Q: What does r²SCAN+U give for FeLi3K2O4 [P2_1/c]?
A: The C44 is 35.9 GPa, the C55 is 35.9 GPa, the C66 is 36.8 GPa, the C15 is -1.6 GPa, the C25 is 5.0 GPa and the C35 is -9.0 GPa.

Task: estimate the DFT (r2SCAN) result for PtNiCaSi2 [I-4m2].
Answer: C11 198 GPa, C12 63.0 GPa, C13 94.3 GPa, C33 208 GPa, C44 71.1 GPa and C66 22.4 GPa

Q: What does r²SCAN+rVV10 give for C10H24Mn2O14 [P-1]?
A: The C45 is -4.4 GPa, the C46 is -3.1 GPa and the C56 is 4.3 GPa.

Task: estimate the DFT (r2SCAN) result for Ag5(BF4)2F4 [P-1].
Answer: C11 58.9 GPa, C12 35.7 GPa, C13 39.6 GPa, C22 63.5 GPa, C23 40.8 GPa and C33 63.8 GPa

Q: What does DFT (r2SCAN) give for ZnRu2Zr3 [P4/mmm]?
A: The C11 is 291 GPa, the C12 is 95.8 GPa, the C13 is 111 GPa, the C33 is 225 GPa, the C44 is 70.8 GPa and the C66 is 73.5 GPa.

Task: estimate the DFT (r2SCAN) result for Mg2Pt3O8 [C2/m].
Answer: C46 -8.9 GPa

Q: What does DFT (r2SCAN) give for perovskite GaYO3 [Pnma]?
A: The C11 is 315 GPa, the C12 is 152 GPa, the C13 is 143 GPa, the C22 is 298 GPa, the C23 is 140 GPa and the C33 is 322 GPa.

Task: estimate the DFT (r2SCAN) result for double perovskite OsScSr2O6.
Answer: C11 273 GPa, C12 126 GPa, C13 118 GPa, C22 280 GPa, C23 89.1 GPa and C33 302 GPa

Task: estimate the DFT (r2SCAN) result for BaAgZnIn2 [Imm2].
Answer: C44 23.7 GPa, C55 21.2 GPa and C66 13.9 GPa

Q: What does DFT (r2SCAN) give for YAu2Al [P63/mmc]?
A: The C11 is 186 GPa, the C12 is 93.4 GPa, the C13 is 77.2 GPa, the C33 is 156 GPa and the C44 is 50.7 GPa.

Task: estimate the r²SCAN+rVV10 result for C12H16O2 [P-1].
Answer: C45 1.4 GPa, C46 0.1 GPa and C56 0.3 GPa

Task: estimate the DFT (r2SCAN) result for KAlN4H8 [C222_1].
Answer: C11 21.2 GPa, C12 11.2 GPa, C13 13.8 GPa, C22 33.5 GPa, C23 6.7 GPa and C33 32.6 GPa